Calculated properties

Calculations on Li2RaGeTe3Se (Cm, no. 8) with MS0 (remark: doubtful: it includes the strain energy of another functional's geometry) yield an E_form of -1.0 eV atom⁻¹. Calculations on LaSnSe (P4/nmm) with r2SCAN meta-GGA yield an E_form of -1.5 eV atom⁻¹.